PET-OMAD-S (machine-learned potential) gives P substituting for Sn in alpha-SnO (P4/nmm) (1 in 16) (remark: doubtful: it includes the strain energy of another functional's geometry) an energy of substitution of 1.0 eV.
PBEsol predicts that Hf-site Sc (Sc_Hf) in ordered HfGa₀.₅Al₁.₅ (No. 166) (1 out of 8) has an energy of substitution of -0.2 eV.
r2SCAN predicts that Ga substituting for Zn in La2Ir4ZnGe3 (P-4m2) (1 in 4) has an energy of substitution of -0.5 eV.
r2SCAN+rVV10 predicts that Zn-site Mg (Mg_Zn) (site 1 of 2) in Zn₂HgS₃ (No. 160) (1 out of 8) has an energy of substitution of -1.4 eV.
HSE06 predicts that Pb-site vanadium in rock salt lead selenide (No. 225) (1 out of 16) has an energy of substitution of -0.8 eV.
SevenNet-l3i5+D3(BJ) (machine-learned potential) gives Fe-site Sc (Sc_Fe) in epsilon-iron monosilicide (1 out of 32) an energy of substitution of 0.8 eV.
PBEsol gives P-site As (As_P) in NiYP₂ (No. 119) (1 out of 18) an energy of substitution of 0.5 eV.
PET-OMAD-S (machine-learned potential) gives In-site W (W_In) in B1 indium phosphide (1 out of 16) an energy of substitution of 0.5 eV.
r2SCAN+rVV10 gives Au-site Hg (Hg_Au) (12-fold site) in Cu₂Au₇ (No. 189) (1 out of 21) (remark: doubtful: it includes the strain energy of another functional's geometry) an energy of substitution of 0.1 eV.
r2SCAN+D3(BJ)+SOC predicts that Hf-site W (W_Hf) (14-fold site) in AlRu₄Hf₃ (No. 166) (1 out of 12) (remark: doubtful: it includes the strain energy of another functional's geometry) has an energy of substitution of 1.3 eV.
HSE06 predicts that Ge substituting for In (site 1 of 2) in In2GaAlAs4 (P3m1) (1 in 8) has an energy of substitution of 1.3 eV.
rMS-RPBEl predicts that Ti-site Mo (Mo_Ti) in GaTiMg₂ (No. 123) (1 out of 8) (remark: doubtful: it includes the strain energy of another functional's geometry) has an energy of substitution of 0.9 eV.
r2SCAN predicts that Ni-site Ga (Ga_Ni) in 2H-barium nickelate (1 out of 6) has an energy of substitution of -0.6 eV.
PET-OMat-S (machine-learned potential) gives Sc-site Pb (Pb_Sc) (site 1 of 2) in AlSc₄YN₆ (No. 47) (1 out of 8) an energy of substitution of 6.4 eV.
PBEsol predicts that I-site Se (Se_I) in BiRaO₂I (No. 63) (1 out of 8) has an energy of substitution of 2.4 eV.
LDA predicts that Cl-site S (S_Cl) (site 1 of 2) in AuCs₄HCl₂ (No. 10) (1 out of 8) (remark: doubtful: it includes the strain energy of another functional's geometry) has an energy of substitution of 3.5 eV.